{"formula": "H interstitial close to the Si(001)/Si4O5N2 interface", "case": "0.1 Å into the Si from interface 1, bonded to 1 N at charge +1, bonded to 1 Si at charge -1", "xc": "HSE06", "remark": "one site in one model", "M_tot (spin) for charge state 0 [μB]": 1, "shortest interatomic distance from the H atom to a bonded neighbour, Si, charge state 0 [Å]": 1.491, "intrinsic atomic orbital charge, H atom, q = 0 [e]": -0.13, "largest atomic Hirshfeld spin population, on Si, charge state 0 [μB]": 0.39}
{"formula": "an O vacancy with added F near the interface of amorphous Al2O3 on amorphous InGaZnO4", "case": "0.4 Å into the amorphous Al2O3 from interface 2", "xc": "HSE06", "remark": "one site in one model", "M_tot (spin) for charge state +1 [μB]": 0.00, "shortest interatomic distance from the F atom to a bonded neighbour, Al, charge state +1 [Å]": 1.762, "intrinsic atomic orbital charge, F atom, q = +1 [e]": -0.49}